DFT results

r2SCAN predicts that a near-interface O vacancy in Al2O3/4H-SiC(0001) (0.8 Å into the amorphous Al2O3 from interface 1, the Si face, (0001), of 4H-SiC against Al2O3, at a site bonded to 1 Al + 1 Si, Fermi level at the VBM of 4H-SiC, against O2 molecules) (remark: one site in one model; includes a wider rearrangement of the stack; not checked against measurements) has a formation energy (charge 0) of 5.77 eV. r2SCAN predicts that interstitial O in amorphous In-Ga-Zn oxide (In:Ga:Zn = 1:1:2) (at a site where it rests at charge 0 as a peroxide ion, with O bonded to Ga at 1.97 Å, Ga at 2.05 Å, and O bonded to Ga at 1.92 Å, Zn at 1.95 Å, Fermi level at the conduction band minimum, against ½O2) (remark: a learned potential made the glass; not checked against measurements, and a related check on crystals missed; one site in one model) has a formation energy (charge 0) of 0.65 eV. RPBE//rev-vdW-DF2 gives SiH3SiH2 adsorbed on the CO-precovered Si-terminated CoSi2(111) surface (3.6 CO/nm²) (surface cell area 1.12 nm²) (remark: the same calculation in rev-vdW-DF2 missed its lab check on clean surfaces) a formation energy (against SiH4(g) and H2(g)) of 0.14 eV. rev-vdW-DF2 gives CH2CHO adsorbed on Mo(321) (remark: this method missed its lab check) a formation energy (against CH4(g), H2O(g) and H2(g)) of 0.36 eV. DD-PBE0 gives an O2 molecule at an interstitial site in amorphous InGaZnO with an In:Ga:Zn ratio of 1:3:6 (at a site next to a void, relaxing in charge state 0 to triplet O2 with one O–Zn bond of 2.43 Å and the other O not bonded to any metal, Fermi level at the CBM, relative to O2 gas) (remark: a learned potential made the glass; not checked against measurements, and a related check on crystals missed; without dispersion; one site in one model) a formation energy (charge 0) of 0.99 eV, a formation energy (charge -1) of -0.42 eV and a formation energy (charge -2) of -1.22 eV. r2SCAN+rVV10//rev-vdW-DF2 gives a CCHCHC surface species on C54-TiSi2(131) with Si and Ti in the outermost layer (axis lengths a < b < c) (remark: the same calculation in rev-vdW-DF2 missed its lab check) a formation energy (against CH4(g) and H2(g)) of 4.90 eV. r2SCAN+rVV10//rev-vdW-DF2 predicts that Ru(cyclo[C(C(CH3)2)CHCHC(CH3)CHCH])(chd) adsorbed on Ru(10-11) (chd: 1,3-cyclohexadiene) (remark: the same calculation in rev-vdW-DF2 missed its lab check) has a formation energy (against Ru(s), CH4(g) and H2(g)) of 12.72 eV. optB88-vdW//rev-vdW-DF2 gives Ti(N(CH3)2)Cl2 adsorbed on Al-terminated γ-TiAl(110) (remark: the same calculation in rev-vdW-DF2 missed its lab check) a formation energy (against Ti(s), CH4(g), NH3(g), HCl(g) and H2(g)) of -3.44 eV. DD-PBE0 predicts that an interstitial N2 molecule in amorphous In-Zn oxide (In:Zn = 1:1) (at a site beside a void where it rests at charge 0 as an N2 molecule, with N bonded to Zn at 2.37 Å, and N bonded to Zn at 2.17 Å, Zn at 2.36 Å, Fermi level at the conduction band minimum, against N2 gas) (remark: a learned potential made the glass; not checked against measurements; without dispersion; one site in one model) has a formation energy (charge 0) of 2.65 eV. RPBE//rev-vdW-DF2 gives Al(CH3) adsorbed on Cu(111) (remark: the same calculation in rev-vdW-DF2 missed its lab check) a formation energy (against Al(s), CH4(g) and H2(g)) of 0.22 eV. rev-vdW-DF2 predicts that BN adsorption on Ni-terminated δ-Ni2Si(100), axes ordered b < a < c (remark: this method missed its lab check) has a formation energy (against BH3(g), NH3(g) and H2(g)) of -0.70 eV. RPBE//rev-vdW-DF2 gives SiFN(CH3)2 adsorbed on Si-terminated tetragonal MoSi2(112) (remark: the same calculation in rev-vdW-DF2 missed its lab check; the surface itself rearranges) a formation energy (against CH4(g), NH3(g), SiH4(g), HF(g) and H2(g)) of 0.80 eV. optB88-vdW//rev-vdW-DF2 predicts that atomic niobium adsorbed on Si-terminated NbSi2(10-12) (remark: the same calculation in rev-vdW-DF2 missed its lab check; the surface itself rearranges) has a formation energy (against Nb(s)) of 0.34 eV. HSE06 (relaxed in HSE06) gives one added water molecule (whole or as two hydroxyls) in amorphous In-Ga oxide (In:Ga = 1:5) (at a site beside a void where it rests at charge 0 as two hydroxyls, with O bonded to Ga at 1.88 Å, Ga at 1.90 Å, and O bonded to Ga at 1.96 Å, Ga at 2.10 Å, Fermi level at the conduction band minimum, against water vapour) (remark: a learned potential made the glass; not checked against measurements, and a related check on crystals missed; without dispersion; one site in one model) a formation energy (charge 0) of -0.92 eV. DD-PBE0 gives F interstitial in 1:1:4 (In:Ga:Zn) amorphous In-Ga-Zn oxide (site of a three-coordinate fluoride anion at charge -1, F bound to two Zn atoms at 2.05 and 2.18 Å and one In at 2.14 Å, Fermi energy at the conduction band edge, with respect to ½F2) (remark: a learned potential made the glass; not checked against measurements; one site in one model; includes a lasting rearrangement of the glass) a formation energy (charge -1) of -3.58 eV. r2SCAN predicts that the molecular O2 interstitial defect in amorphous InZnO (In/Zn = 1/3) (for E_F at the CB minimum and a reservoir of O2 gas, at the edge of a void where it settles at charge 0 as triplet O2, one O having zero metal coordination and its partner attached to Zn at 2.47 Å) (remark: a learned potential made the glass; not checked against measurements, and a related check on crystals missed; without dispersion; one site in one model) has a formation energy (charge 0) of 0.73 eV and a formation energy (charge -1) of 0.55 eV. rev-vdW-DF2 gives Al(CH3O)I adsorbed on the Al-terminated Al3Ta(110) surface (remark: this method missed its lab check) a formation energy (against Al(s), CH4(g), H2O(g), HI(g) and H2(g)) of -2.26 eV. DD-PBE0 gives nitrogen substituting for oxygen in amorphous indium gallium zinc oxide (In:Ga:Zn = 2:1:1) (O site, d(O–Ga) = 1.86, 1.90 Å and d(O–In) = 2.05 Å in the pristine structure, E_F = E_CBM, chemical potentials from ½N2 and ½O2) (remark: a learned potential made the glass; not checked against measurements, and a related check on crystals missed; one site in one model) a formation energy (charge +1) of 5.91 eV and a formation energy (charge -1) of 3.78 eV. rev-vdW-DF2 predicts that CH3C(C)CH3 adsorbed on W(110) (remark: this method missed its lab check) has a formation energy (against CH4(g) and H2(g)) of 2.04 eV. HSE06 (relaxed in HSE06) predicts that O interstitial in 1:4:1 (In:Ga:Zn) amorphous In-Ga-Zn oxide (at a site where it rests at charge 0 as a peroxide ion, with O bonded to Ga at 1.85 Å, and O bonded to Ga at 1.87 Å, Ga at 2.26 Å, Fermi level at the conduction band minimum, against ½O2) (remark: a learned potential made the glass; not checked against measurements, and a related check on crystals missed; one site in one model; includes a lasting rearrangement of the glass) has a formation energy (charge -2) of -1.89 eV. RPBE//rev-vdW-DF2 predicts that Al(CH3CH(CH2)CH3)(dmap) adsorbed on Al-terminated θ-CuAl2(001) (dmap: 1-dimethylamino-2-propoxide) (remark: the same calculation in rev-vdW-DF2 missed its lab check) has a formation energy (against Al(s), CH4(g), H2O(g), NH3(g) and H2(g)) of 7.45 eV. r2SCAN predicts that F interstitial in 2:3:1 (In:Ga:Zn) amorphous In-Ga-Zn oxide (site where it relaxes to a fluoride ion in charge state -1, F coordinated to two In atoms at 2.09 and 2.23 Å, E_F at the CBM, relative to ½F2) (remark: a learned potential made the glass; not checked against measurements; one site in one model) has a formation energy (charge -1) of -3.49 eV. optB88-vdW//rev-vdW-DF2 predicts that Si-terminated IrSi(011) with adsorbed cyclo[C(CH2CH3)CH2CH2CHCH] (axes b < a < c) (remark: the same calculation in rev-vdW-DF2 missed its lab check) has a formation energy (against CH4(g) and H2(g)) of 4.78 eV. r2SCAN+rVV10//rev-vdW-DF2 predicts that C2H5/PtSi(011), Si-terminated, axes b < a < c (remark: the same calculation in rev-vdW-DF2 missed its lab check) has a formation energy (against CH4(g) and H2(g)) of -0.04 eV. r2SCAN+rVV10//rev-vdW-DF2 gives RuHCl3 adsorbed on the Al-terminated RuAl(100) surface (remark: the same calculation in rev-vdW-DF2 missed its lab check) a formation energy (against Ru(s), HCl(g) and H2(g)) of -4.46 eV. r2SCAN gives fluorine substituting for oxygen in amorphous gallium zinc oxide with Ga:Zn = 1:1 (O site, original bond lengths 1.89 Å (Ga) and 1.94, 1.97, 2.05 Å (Zn), Fermi energy at the CBM, relative to ½F2 and ½O2) (remark: a learned potential made the glass; not checked against measurements; one site in one model; includes a lasting rearrangement of the glass) a formation energy (charge +1) of -0.20 eV and a formation energy (charge -1) of 0.11 eV. optB88-vdW//rev-vdW-DF2 predicts that COOH adsorbed on Si-terminated TaSi2(10-12) (remark: the same calculation in rev-vdW-DF2 missed its lab check) has a formation energy (against H2O(g), CH4(g) and H2(g)) of 1.04 eV. r2SCAN gives H_i defect in amorphous In-Ga oxide, cation ratio In:Ga = 2:1 (averaged over sites, E_F = CBM, ½H2 reference) (remark: a learned potential made the glass; not checked against measurements; some of its traps are shallow in r2SCAN, and may ionise in a larger cell) a formation energy (charge -1) of 1.22 eV. HSE06 (relaxed in HSE06) gives chlorine substituting for oxygen in amorphous indium gallium zinc oxide (In:Ga:Zn = 4:2:3) (O position with first-shell In at 2.05, 2.10, 2.11 Å in the undefected host, E_F at the CB minimum, (1/2)Cl2 and (1/2)O2 as energy references) (remark: a learned potential made the glass; not checked against measurements; one site in one model) a formation energy (charge +1) of 1.78 eV. r2SCAN+rVV10//rev-vdW-DF2 gives atomic H adsorbed on Mo/N-terminated β-Mo2N(001) (remark: the same calculation in rev-vdW-DF2 missed its lab check) a formation energy (against H2(g)) of -0.49 eV. HSE06 predicts that H_i close to the Si(001)–HfO2 boundary (0.9 Å into the Si from interface 1, the upper (001) face of Si against HfO2, bonded to 1 O at charge +1, bonded to 1 Si at charge -1, Fermi level at the VBM of Si, against H2 molecules) (remark: one site in one model; not checked against measurements) has a formation energy (charge 0) of 1.50 eV and a formation energy (charge -1) of 1.31 eV. HSE06 gives fluorine substituting for oxygen in amorphous gallium zinc oxide with Ga:Zn = 2:1 (O site, d(O–Ga) = 1.83, 1.94 Å and d(O–Zn) = 2.09 Å in the pristine structure, E_F = E_CBM, chemical potentials from ½F2 and ½O2) (remark: a learned potential made the glass; not checked against measurements; one site in one model) a formation energy (charge +1) of -0.33 eV and a formation energy (charge -1) of 0.70 eV.